Simulation summary

ωB97X-D3(BJ) gives the gas-phase adduct of Ru(CH$_2$CHCH$_2$)$_2$ with HI preceding oxidative addition to form RuH(CH$_2$CHCH$_2$)$_2$I (spin multiplicity 1) an interatomic distance R(I-H) for the bond cleaved during the reaction of 1.62 angstrom, a Mayer bond order (MBO) of the I–H bond cleaved during the reaction of 0.93, a ruthenium–iodine distance for the bond that the reaction forms of 2.62 angstrom, a ruthenium-iodine bond order from Mayer analysis for the bond that the reaction forms of 0.53, a ruthenium–hydrogen distance for the bond that the reaction forms of 3.50 angstrom and a ruthenium-hydrogen bond order from Mayer analysis for the bond that the reaction forms of 0.03. ωB97X-D3(BJ) predicts that the reactant complex of the oxidative addition Rh(Me-amd)(CO) + HI → RhH(Me-amd)I(CO) in the gas phase (singlet; Me-amd: N,N'-dimethylacetamidinate) has an interatomic distance R(I-H) for the bond cleaved during the reaction of 1.62 angstrom, a Mayer bond order (MBO) of the I–H bond cleaved during the reaction of 0.95, a rhodium–iodine distance for the bond that the reaction forms of 2.59 angstrom, a rhodium-iodine bond order from Mayer analysis for the bond that the reaction forms of 0.57, a rhodium–hydrogen distance for the bond that the reaction forms of 3.30 angstrom and a rhodium-hydrogen bond order from Mayer analysis for the bond that the reaction forms of 0.00. ωB97X-D3(BJ) predicts that the transition state of the gas-phase oxidative addition Pt(CH3)2(CO)2 + HI → PtH(CH3)2I(CO)2 (singlet path) has a breaking iodine–hydrogen bond distance of 1.89 angstrom, a MBO of the breaking I–H bond of 0.56, a Pt-I distance (forming bond) of 2.87 angstrom, a Pt–I Mayer bond order (forming bond) of 0.33, a Pt-H distance (forming bond) of 1.70 angstrom and a Pt–H Mayer bond order (forming bond) of 0.40.